First-principles data

tetragonal AuAg₅ (1 1 0) (P4/mmm), 4.1 Å thick film by TM (remark: doubtful) -> workfunction 4.6 eV
monoclinic Ni₃AgSn₂Bi (0 1 0) (Cm), 6.3 Å thick film by DFT-r2SCAN -> workfunction 4.4 eV